Simulation summary

Calculations on a Si dangling-bond site (neighbours: two C, one O) near the SiO₂-on-3C-SiC(001) interface (0.8 Å into the 3C-SiC from interface 1, total charge 0, reaction: Si• + H2 → Si-H + H) with LC-ωPBE (remark: one path at one site in one model; may include a change elsewhere in the stack; the reactants have a lower arrangement; the products have a lower arrangement; the same calculation in HSE06 missed its lab check) yield a reaction energy, ΔE of 0.58 eV.